compound & functional & remark & 0 K thermochemical threshold energy [eV] \\
\hline
gas-phase ion-pair formation e⁻ + ZnCl2(SMe2) → ZnCl2⁻ + Me2S⁺ + e⁻ & CCSD(T)//ωB97X-D3(BJ) & not checked against measurements & 8.40 \\
gas-phase ion-pair formation e⁻ + MnCp(CO)(PH3) → Mn(CO)(PH3)⁺ + Cp⁻ + e⁻ & PBE0-D3(BJ)//ωB97X-D3(BJ) & not checked against measurements; a ground state's spin is unsure & 7.37 \\